Relaxed structures from a DFT study of Al(acac)(CH3)2 adsorbed on Mo(321)

They can include metastable forms and reference structures, such as a clean host or a free molecule. Learned potentials proposed many of the starting structures, and made any amorphous part.

A slab (Mo99), relaxed in rev-vdW-DF2 with the first 45 atoms held:
99
Lattice="13.6343 0 0 -5.9991 12.2436 0 0 0 22.5" pbc="T T F"
Mo 0 0 6
Mo 2.363 1.36 6
Mo 4.727 2.721 6
Mo 7.09 4.081 6
Mo 9.453 5.442 6
Mo -1.818 6.802 6
Mo 0.545 8.162 6
Mo 2.909 9.523 6
Mo 5.272 10.883 6
Mo 9.271 0.291 6.841
Mo 11.635 1.652 6.841
Mo 0.364 3.012 6.841
Mo 2.727 4.373 6.841
Mo 5.09 5.733 6.841
Mo 7.453 7.093 6.841
Mo -3.818 8.454 6.841
Mo -1.454 9.814 6.841
Mo 0.909 11.175 6.841
Mo 4.908 0.583 7.683
Mo 7.272 1.943 7.683
Mo 9.635 3.304 7.683
Mo -1.636 4.664 7.683
Mo 0.727 6.025 7.683
Mo 3.09 7.385 7.683
Mo 5.454 8.745 7.683
Mo 7.817 10.106 7.683
Mo -3.454 11.466 7.683
Mo 0.545 0.875 8.525
Mo 2.909 2.235 8.525
Mo 5.272 3.595 8.525
Mo 7.635 4.956 8.525
Mo 9.998 6.316 8.525
Mo -1.272 7.677 8.525
Mo 1.091 9.037 8.525
Mo 3.454 10.397 8.525
Mo 5.817 11.758 8.525
Mo 9.817 1.166 9.366
Mo 12.18 2.526 9.366
Mo 0.909 3.887 9.366
Mo 3.272 5.247 9.366
Mo 5.636 6.608 9.366
Mo 7.999 7.968 9.366
Mo -3.272 9.328 9.366
Mo -0.909 10.689 9.366
Mo 1.454 12.049 9.366
Mo 3.104 0.114 10.217
Mo 5.467 1.474 10.217
Mo 7.83 2.834 10.217
Mo 10.194 4.195 10.217
Mo -1.077 5.555 10.217
Mo 1.286 6.916 10.217
Mo 3.649 8.276 10.217
Mo 6.012 9.636 10.217
Mo -5.259 10.997 10.217
Mo 12.394 0.418 11.074
Mo 1.123 1.778 11.074
Mo 3.486 3.139 11.073
Mo 5.85 4.499 11.074
Mo 8.213 5.859 11.074
Mo -3.058 7.22 11.073
Mo -0.695 8.58 11.073
Mo 1.669 9.941 11.073
Mo 4.032 11.301 11.073
Mo 8.025 0.708 11.911
Mo 10.388 2.069 11.911
Mo -0.884 3.429 11.911
Mo 1.48 4.789 11.911
Mo 3.843 6.15 11.911
Mo 6.206 7.51 11.911
Mo 8.57 8.871 11.911
Mo -2.702 10.231 11.911
Mo -0.338 11.591 11.911
Mo 3.647 0.985 12.774
Mo 6.009 2.345 12.774
Mo 8.372 3.705 12.775
Mo 10.736 5.066 12.774
Mo -0.534 6.426 12.774
Mo 1.828 7.787 12.774
Mo 4.192 9.147 12.774
Mo 6.555 10.507 12.775
Mo -4.716 11.868 12.774
Mo 12.882 1.238 13.486
Mo 1.611 2.6 13.485
Mo 3.975 3.96 13.485
Mo 6.338 5.32 13.485
Mo 8.701 6.68 13.485
Mo -2.57 8.041 13.485
Mo -0.206 9.402 13.485
Mo 2.157 10.761 13.485
Mo 4.52 12.122 13.485
Mo 6.183 0.164 14.227
Mo 8.546 1.525 14.227
Mo 10.909 2.885 14.226
Mo -0.361 4.246 14.227
Mo 2.001 5.606 14.226
Mo 4.365 6.966 14.227
Mo 6.728 8.326 14.226
Mo -4.543 9.688 14.227
Mo -2.179 11.048 14.227
